Simulation summary

With HSE06, we obtain for Pt2 Se1 Te1 in R3m, No. 160 a calculated E<sub>g</sub> (with SOC) of 0.00 eV.
With HSE06, we obtain for Zn2SnSb2 in I4cm a calculated E<sub>g</sub> (with SOC) of 0.00 eV.